Calculated properties

crystal	symmetry	functional	result
Y₆Au₄AlGa	Fmmm, orthorhombic	HISS	computed band-gap energy 0.00 eV
RbHg₂GaTe₄	I222, orthorhombic	DFT-r2SCAN	incompressibility 15 GPa
Ca₂LaAgSe₄	Cmmm, orthorhombic	DFT-HSE06	a 8.281 Å; cell length b 12.00 Å; c-axis length 4.284 Å; ρ_calc 5.015 g/cc; mean NN distance 2.974 Å
COS	R3m, rhombohedral	r2SCAN+D3(BJ)	directional harmonic mean hole mass ⟨1/m_h*⟩⁻¹ 3.583 m_e; Hill-averaged shear modulus G_H 3.98 GPa; aggregate Young's modulus Y (VRH) 10.01 GPa; elastic constant C11 10.97 GPa; elastic constant C12 4.67 GPa